Crystal & Symmetry & Method & Calculated E$_g$^dir [eV] & ρ$_{calc}$ [g/cm^3] \\
\hline
Bi$_2$AlCaLi & P2/m & HSE06 & 0.13 & 5.88 \\